First-principles data

[vdW-DF2] aniline adsorbed on bare Mo(110), coverage 0.89 per nm², intact: shortest C-Mo bond length between adsorbate and surface = 2.35 Å